Simulation summary

GaN (P63mc), interstitial Be at the perfect basal screw dislocation, Burgers vector 1/3⟨11-20⟩, line along ⟨11-20⟩, core structure: shuffle set, in the middle of a six-membered ring, one defect per 12.7 Å of line
functional: r2SCAN meta-GGA
shortest bond length of Be at the dislocation core in the +2 charge state: 1.55 Å
net atomic charge of Be at the dislocation core from Löwdin population analysis, charge state +2: 1.61 e
separation between the most favourable binding site and the centre of the dislocation core in charge state +2: 2.2 Å
excess Voronoi volume, in the undecorated dislocation core, of the lowest-energy site for defect charge +2: 0.4 %